First-principles data

In2PaTaO8 (No. 65) was studied in r2SCAN shifted to the HSE06 gap, where its onset of direct absorption at 1 per μm equals 4.71 eV, its calculated onset above band gap equals 0.13 eV, its onset of direct absorption at 10 per μm equals 5.26 eV, its direct absorption at 589 nm equals 0.00 per μm and its efficiency of an ideal solar cell 0.5 μm thick by direct absorption equals 0.0 %.
Within r2SCAN+rVV10 shifted to the HSE06 gap, C15H14N2O2 (No. 2) is found to have an onset of direct absorption at 1 per μm of 4.55 eV, a calculated onset above band gap of 0.13 eV, an onset of direct absorption at 10 per μm of 4.73 eV, a direct absorption at 589 nm of 0.00 per μm and an efficiency of an ideal solar cell 0.5 μm thick by direct absorption of 0.0 %.
Yb(IO3)3·2H2O (No. 2) was studied in r2SCAN+rVV10 shifted to the HSE06 gap, where its onset of direct absorption at 1 per μm equals 4.45 eV, its calculated onset above band gap equals 0.03 eV, its onset of direct absorption at 10 per μm equals 7.76 eV, its direct absorption at 589 nm equals 0.00 per μm and its efficiency of an ideal solar cell 0.5 μm thick by direct absorption equals 0.0 %.
Within r2SCAN+rVV10 shifted to the HSE06 gap, C26H24CuN6O6 (P-1) is found to have an onset of direct absorption at 1 per μm of 4.60 eV, a calculated onset above band gap of 0.84 eV, an onset of direct absorption at 10 per μm of 4.98 eV, a direct absorption at 589 nm of 0.00 per μm and an efficiency of an ideal solar cell 0.5 μm thick by direct absorption of 0.1 %.
Within r2SCAN shifted to the HSE06 gap, benitoite-type KCdP3O9 is found to have an onset of direct absorption at 1 per μm of 7.34 eV, a calculated onset above band gap of 1.07 eV, an onset of direct absorption at 10 per μm of 8.15 eV, a direct absorption at 589 nm of 0.00 per μm and an efficiency of an ideal solar cell 0.5 μm thick by direct absorption of 0.0 %.
CaMnOS (Cmc21) was studied in r2SCAN shifted to the HSE06 gap, where its onset of direct absorption at 1 per μm equals 3.91 eV, its calculated onset above band gap equals 0.16 eV, its onset of direct absorption at 10 per μm equals 4.11 eV, its direct absorption at 589 nm equals 0.00 per μm and its efficiency of an ideal solar cell 0.5 μm thick by direct absorption equals 0.1 %.
Rb3SmY2Se6 (No. 12) was studied in r2SCAN+rVV10 shifted to the HSE06 gap (remark: 4f levels left out), where its onset of direct absorption at 1 per μm equals 3.47 eV, its calculated onset above band gap equals 0.74 eV, its onset of direct absorption at 10 per μm equals 3.55 eV, its direct absorption at 589 nm equals 0.00 per μm and its efficiency of an ideal solar cell 0.5 μm thick by direct absorption equals 1.2 %.
Within r2SCAN+rVV10 shifted to the HSE06 gap, C9H6N6 (P-1) is found to have an onset of direct absorption at 1 per μm of 4.51 eV, a calculated onset above band gap of 0.19 eV, an onset of direct absorption at 10 per μm of 4.65 eV, a direct absorption at 589 nm of 0.00 per μm and an efficiency of an ideal solar cell 0.5 μm thick by direct absorption of 0.0 %.
Within r2SCAN+rVV10 shifted to the HSE06 gap, C12H13ClN2OS (No. 2) is found to have an onset of direct absorption at 1 per μm of 4.22 eV, a calculated onset above band gap of 0.01 eV, an onset of direct absorption at 10 per μm of 4.32 eV, a direct absorption at 589 nm of 0.00 per μm and an efficiency of an ideal solar cell 0.5 μm thick by direct absorption of 0.0 %.
MgAu2HF11 (No. 14) was studied in r2SCAN+rVV10 shifted to the HSE06 gap, where its onset of direct absorption at 1 per μm equals 4.14 eV, its calculated onset above band gap equals 0.07 eV, its onset of direct absorption at 10 per μm equals 4.52 eV, its direct absorption at 589 nm equals 0.00 per μm and its efficiency of an ideal solar cell 0.5 μm thick by direct absorption equals 0.0 %.
Pb2Nb2O3(SeO3)4 (No. 15) was studied in r2SCAN shifted to the HSE06 gap, where its onset of direct absorption at 1 per μm equals 3.90 eV, its calculated onset above band gap equals 0.05 eV, its onset of direct absorption at 10 per μm equals 4.85 eV, its direct absorption at 589 nm equals 0.00 per μm and its efficiency of an ideal solar cell 0.5 μm thick by direct absorption equals 0.1 %.
Within r2SCAN+rVV10 shifted to the HSE06 gap, C16H36N4NiO4P2S4 (No. 2) is found to have an onset of direct absorption at 1 per μm of 4.47 eV, a calculated onset above band gap of 1.08 eV, an onset of direct absorption at 10 per μm of 5.01 eV, a direct absorption at 589 nm of 0.00 per μm and an efficiency of an ideal solar cell 0.5 μm thick by direct absorption of 0.1 %.